Hf2Ga5 (100) (P4/mbm) (4.7 Å film) was studied in LDA, where its density of electronic states g(E) within roughly 0.2 eV on either side of the Fermi level equals 0.898 states/eV per atom. A (100) surface slab of CaAuZn3 (about 8 Å thick, with Ag for the outermost Au) was studied in r2SCAN, where its density of electronic states g(E) within roughly 0.2 eV on either side of the Fermi level equals 0.436 states/eV per atom. Li2RuSnO6 (100) (Pnn2) (9.8 Å film) was studied in optPBE-vdW, where its density of electronic states g(E) within roughly 0.2 eV on either side of the Fermi level equals 0.404 states/eV per atom, its electron spin polarization in an energy window around E_F equals 31.85 % and its max. atomic spin moment m_s equals 1.759 μB. Ba3Pd7In2 (100) (C2/m) (9.4 Å film) was studied in r2SCAN, where its density of electronic states g(E) within roughly 0.2 eV on either side of the Fermi level equals 0.454 states/eV per atom. Within LDA, ordered Ge2.5Si1.5C (010) (Imm2) (3.6 Å film) (remark: doubtful) is found to have a density of electronic states g(E) within roughly 0.2 eV on either side of the Fermi level of 0.303 states/eV per atom. PdNi2Sn4 (001) (C2/m) (5.1 Å film) was studied in SG4 (remark: doubtful), where its density of electronic states g(E) within roughly 0.2 eV on either side of the Fermi level equals 0.653 states/eV per atom. Sc2Ni2Si (100) (Immm) (7.8 Å film) was studied in SOGGA, where its density of electronic states g(E) within roughly 0.2 eV on either side of the Fermi level equals 0.808 states/eV per atom. Zn3Al (110) (P4/mmm) (9.8 Å film) was studied in HSE06, where its density of electronic states g(E) within roughly 0.2 eV on either side of the Fermi level equals 0.368 states/eV per atom. Within r2SCAN, the (100) surface of TaIr5 (Cmmm) (3.9 Å film) is found to have a density of electronic states g(E) within roughly 0.2 eV on either side of the Fermi level of 1.387 states/eV per atom. The (110) surface of Zr2VN2 (C2/m) (16.4 Å film) was studied in r2SCAN+SOC, where its density of electronic states g(E) within roughly 0.2 eV on either side of the Fermi level equals 0.492 states/eV per atom. Within vdW-DF, a two-dimensional (2D) nanosheet of Nb2IrS6 (C2/m) (1 layer) is found to have a density of electronic states g(E) within roughly 0.2 eV on either side of the Fermi level of 0.170 states/eV per atom. Within r2SCAN+SOC, the (110) surface of MgScRhPt (F-43m) (6.7 Å film) is found to have a density of electronic states g(E) within roughly 0.2 eV on either side of the Fermi level of 0.445 states/eV per atom. Within vdW-DF-C09, LuB2C (100) (Pbam) (13.3 Å film) is found to have a density of electronic states g(E) within roughly 0.2 eV on either side of the Fermi level of 0.203 states/eV per atom. Within r2SCAN+rVV10+SOC, the (11-20) surface of TiMo2 (P-3m1) (8.8 Å film) is found to have a density of electronic states g(E) within roughly 0.2 eV on either side of the Fermi level of 1.059 states/eV per atom. W3B2 (101) (P4/mbm) (9.7 Å film) was studied in HSE06, where its density of electronic states g(E) within roughly 0.2 eV on either side of the Fermi level equals 0.422 states/eV per atom. Zr3MnAl3Si2 (P-62m) was studied in r2SCAN+rVV10, where its density of electronic states g(E) within roughly 0.2 eV on either side of the Fermi level equals 0.420 states/eV per atom. Rh6CoPt2 (100) (C2/m) (16.2 Å film) was studied in PBEsol, where its density of electronic states g(E) within roughly 0.2 eV on either side of the Fermi level equals 1.538 states/eV per atom, its electron spin polarization in an energy window around E_F equals 0.62 % and its max. atomic spin moment m_s equals 1.853 μB. SrNiIn4 (110) (Cmcm) (4.3 Å film) was studied in r2SCAN+rVV10 (remark: doubtful), where its density of electronic states g(E) within roughly 0.2 eV on either side of the Fermi level equals 0.673 states/eV per atom. CaMgY2 (110) (P4/mmm) (7.9 Å film) was studied in PBEsol, where its density of electronic states g(E) within roughly 0.2 eV on either side of the Fermi level equals 1.534 states/eV per atom. A (001) surface slab of Sr3Au2Ge2 (about 14 Å thick (on the ordered crystal's own axes)) was studied in PBEsol, where its density of electronic states g(E) within roughly 0.2 eV on either side of the Fermi level equals 0.845 states/eV per atom. Within HSEsol, YScAsTe (R3m) is found to have a density of electronic states g(E) within roughly 0.2 eV on either side of the Fermi level of 0.449 states/eV per atom and a Fermi velocity averaged over the Fermi surface of 4.293 10⁵ m/s. Within WC, La3Ag2Zn (110) (P4/mmm) (10.6 Å film) is found to have a density of electronic states g(E) within roughly 0.2 eV on either side of the Fermi level of 1.149 states/eV per atom. Within PBEsol, a (11-20) surface slab of LaIrAs2 (about 10 Å thick (on the ordered crystal's own axes), with Ce for the outermost La) is found to have a density of electronic states g(E) within roughly 0.2 eV on either side of the Fermi level of 1.238 states/eV per atom, an electron spin polarization in an energy window around E_F of 57.80 % and a max. atomic spin moment m_s of 0.813 μB. Within WC, NaCl-type PuSb (001) (12.3 Å film) is found to have a density of electronic states g(E) within roughly 0.2 eV on either side of the Fermi level of 4.890 states/eV per atom, an electron spin polarization in an energy window around E_F of 96.80 % and a max. atomic spin moment m_s of 4.955 μB.